Computed values

crystal, space group, system, method, remark, specific surface energy [J m⁻²]
Mg4Rh5Ge, P4/mmm, "(110) face, 6.5-Å-thick slab", DFT-PBEsol, -, 1.71
Zr3Ga3Al, C2/m, "(100) face, 9.7-Å-thick slab", DFT-PBEsol, -, 1.79
CaMg2Y3, P4/mmm, "(110) face, 10.6-Å-thick slab", DFT-HSE06, doubtful: it includes the strain energy of another functional's geometry, 0.88
LaInO, P4/nmm, "(100) face, 10.1-Å-thick slab", BLYP, doubtful: it includes the strain energy of another functional's geometry, 0.51
Ti5Sb3, I4/mcm, "(101) surface, 12.0 Å film", DFT-r2SCAN, -, 0.95
Ta2N, P-31m, "(11-20) surface, 10.5 Å film", PET-OMAD-S (machine-learned potential), -, 3.12
β-Na2ThF6, -, "(10-10) face, 5.2-Å-thick slab", r2SCAN+SOC, doubtful: it includes the strain energy of another functional's geometry, 0.36
In3Al2P3Sb2, R3m, "(11-20) surface, 8.4 Å film", DFT-r2SCAN, -, 0.53
MgRh3In2, P-3m1, "(10-10) face, 3.9-Å-thick slab", DFT-r2SCAN, -, 1.86
CsGaSe2, C2/c, "(100) face, 10.5-Å-thick slab", r2SCAN+SOC, doubtful: it includes the strain energy of another functional's geometry, 0.21
CdZnO2, Pna21, "(100) surface, 11.8 Å film", vdW-DF-cx, doubtful: it includes the strain energy of another functional's geometry, 1.15
V2WSi6, C222, "(001) face, 19.1-Å-thick slab", r2SCAN+rVV10, doubtful: it includes the strain energy of another functional's geometry, 2.51
Ca2Au2Zn, P4/mbm, "(100) surface, 11.0 Å film", DFT (LDA), doubtful: it includes the strain energy of another functional's geometry, 0.94
TaRhNiZn, I-4m2, "(100) face, 7.7-Å-thick slab", DFT-PBEsol, -, 2.47
MoMn2Ga, Fm-3m, "(110) face, 6.2-Å-thick slab", MACE-MPA-0 (machine-learned potential), -, 2.10
NaReF6, Fm-3m, "(001) surface, 12.6 Å film", SevenNet-0 (machine-learned potential), -, 0.12
HfZrNb2Si2, I4mm, "(100) surface, 5.7 Å film", DFT-PBEsol, -, 2.57
Au5Cu4Ge, P4/mmm, "(110) surface, 4.4 Å film", PET-OMat-S (machine-learned potential), -, 0.85
BaTiPt, P4/nmm, "(100) face, 11.3-Å-thick slab", DFT-r2SCAN, -, 1.01
NiSnO3 (nickel stannate), R-3, "(0001) face, 9.2-Å-thick slab", DFT-r2SCAN, -, 1.86
La2Pd6B, R-3m, "(0001) surface, 10.3 Å film", DFT-r2SCAN, -, 0.93
Hf3ZrBi2As2, P3m1, "(11-20) surface, 3.9 Å film", PET-OMat-S (machine-learned potential), -, 0.80
CrB-type ScGa, -, "(100) face, 7.9-Å-thick slab", DFT-r2SCAN, -, 1.63
CaCo2BP, I4mm, "(100) face, 5.4-Å-thick slab", DFT-r2SCAN, doubtful: it includes the strain energy of another functional's geometry, 1.98
TiMnRuSn, F-43m, "(110) face, 6.5-Å-thick slab", DFT-PBEsol, -, 1.90
NbSn2, I4/mcm, "(101) face, 10.8-Å-thick slab", DFT (LDA), doubtful: it includes the strain energy of another functional's geometry, 1.31
Ca2ZnO3, Immm, "(010) face, 14.0-Å-thick slab", vdW-DF3-opt2, doubtful: it includes the strain energy of another functional's geometry, 0.78
arsenopyrite-type FeAsTe, -, "(001) face, 11.2-Å-thick slab", SevenNet-l3i5 (machine-learned potential), -, 0.79
PbFCl-type NdSF, -, "(100) face, 5.8-Å-thick slab", CHGNet 0.3.0 (machine-learned potential), -, 0.72
Mg2Rh3Ge2, R-3m, "(10-11) surface, 7.2 Å film", DFT-r2SCAN, -, 1.64
ordered CdS0.5Se0.5, I41/amd, "(110) face, 5.9-Å-thick slab", PET-OMat-S (machine-learned potential), -, 0.58
Au2Zn2In, I4/mmm, "(100) face, 9.2-Å-thick slab", BEEF-vdW, doubtful: it includes the strain energy of another functional's geometry, 0.71